Calculated properties

PBE run on ScGa2AlO6 (R3) (remark: doubtful: it includes the strain energy of another functional's geometry) finished: enthalpy of mixing ΔH_mix from the R3 end members Ga3AlO6 and Sc3AlO6 = 9.924 meV/atom